{"compound": "triclinic C16H4Cl4N4", "space_group": "P-1", "method": "r2SCAN+D3(BJ)", "remark": "doubtful", "hole effective mass m_h* harmonically averaged over directions [m_e]": 1.414}
{"compound": "trigonal ordered GaTe0.5Se0.5", "space_group": "P3m1", "method": "r2SCAN+rVV10", "hole effective mass m_h* harmonically averaged over directions [m_e]": 0.236}